According to DFT (r2SCAN), an ordered alloy formed by replacing 1 out of every 8 In atoms with B in InP in F-43m, cubic (neutral In7BP8 cell of symmetry F-43m, in tension along [111], other stresses relaxed) has a bond distance r_B–P (bond with the largest elongation, ε_tensile = 0%) of 2.149 Å, a bond distance r_B–P (bond with the largest elongation, ε_tensile = 1%) of 2.171 Å, a bond distance r_B–P (bond with the largest elongation, ε_tensile = 2.5%) of 2.219 Å, a bond distance r_B–P (bond with the largest elongation, ε_tensile = 3.8%) of 2.278 Å, a bond distance r_B–P (bond with the largest elongation, ε_tensile = 4.4%) of 2.326 Å and a bond distance r_B–P (bond with the largest elongation, ε_tensile = 5%) of 2.414 Å.